DFT results

compound & space group & theory & cell volume per atom [A^3/atom] \\
\hline
Co4 Fe1 Ni12 Pt1 & P$\bar{1}$, no. 2 & EAM (force field) & 11.1 \\